With HSE06 hybrid DFT, we obtain for BeSiO3 in Ibam (temperature: 300) a lattice thermal conductivity along c at 300 K by the Boltzmann equation in HSE06 of 28.63 W/(m K).